Calculated properties

[DFT (r2SCAN)] Hf2GaSi (space group Amm2): resistivity at 300 K of a square wire 8 nm wide in r2SCAN = 21.5 μΩ cm
[DFT (r2SCAN)] Hf4 N2 Zn1 (space group Cmcm, No. 63): resistivity at 300 K of a square wire 8 nm wide in r2SCAN = 26.5 μΩ cm
[DFT (r2SCAN)] Ir3 P1 Y1 (space group I4mm, No. 107): resistivity at 300 K of a square wire 8 nm wide in r2SCAN = 39.9 μΩ cm
[DFT (r2SCAN)] As1 La5 Te4 (space group Immm, No. 71): resistivity at 300 K of a square wire 8 nm wide in r2SCAN = 38.4 μΩ cm